PBEsol gives a neutral Te vacancy (site 1 of 3) in a sheet of Mo2SeTe3 (36-atom cell) a density of states within about 0.4 eV of the Fermi energy of 0.353 states/eV per atom. HSE06 gives Ga-site In (In_Ga) (site 1 of 3) in Al3Ga3AsSb5 (Pm) (1 of 6 replaced) a calculated largest energy gap near the Fermi level of 0.965 eV and a calculated electronic gap between occupied and empty levels of 0.965 eV. PBEsol gives GaAl3P3Bi (R3m) an elastic stiffness coefficient c44 of 32.56 GPa, a Poisson's ratio (Hill) of 0.277, an isotropic aggregate VP of 5.412 km/s, a transverse acoustic velocity vT in polycrystalline form of 3.006 km/s and a θD from the mean sound velocity of 351.5 K. LDA gives In-site Sb (Sb_In) in L12 InNi3 (1 of 8 replaced) a density of states within about 0.4 eV of the Fermi energy of 1.188 states/eV per atom, a total spin moment ms of the cell of 3.438 μB and a largest atomic spin magnetic moment of 0.156 μB. optB88-vdW predicts that Mn5CuS8 (I-4m2) has a density of states within about 0.4 eV of the Fermi energy of 0.686 states/eV per atom, a degree of spin polarisation around EF of -41.60 % and a largest atomic spin magnetic moment of 3.391 μB. HSE06+D3 gives a sheet of CaS2C2O6F6 (R-3) (2 layers) an ionisation energy of 9.35 eV. PBEsol gives a neutral Ni self-interstitial (Ni_i) in nickel (Ni) (R-3m) (27-atom host supercell, chemical potentials taken from the elemental phases) (remark: doubtful: it relaxed to a cell whose proportions differ from the given one's by over 8%) an E_form of 5.11 eV. r²SCAN+D3(BJ) gives a (11-20) slab of Cu2PdSc4Mg (R-3m) (film 11.7 angstroms in thickness) (remark: doubtful: it includes the strain energy of another functional's geometry) a surface energy γ of 1.52 J/m^2. B3LYP gives O-site P (P_O) in calcite calcium carbonate (R-3c) (1 of 24 replaced) a calculated largest energy gap near the Fermi level of 2.598 eV, a calculated electronic gap between occupied and empty levels of 2.527 eV, a total spin moment ms of the cell of 1 μB and a largest atomic spin magnetic moment of 0.241 μB. PBEsol predicts that the (10-10) surface of Au5Al (P-62m) (4.3 Å film) has a surface energy γ of 1.19 J/m^2. HSE06 gives vanadium-site W (W_V) in A15 PtV3 (1 of 24 replaced) a substitution energy E_sub of 0.81 eV. HSE06@PBE predicts that a (11-20) slab of Zn2HgTe3 (P3m1) (film 8.8 angstroms in thickness) has an electron affinity χ of 3.61 eV.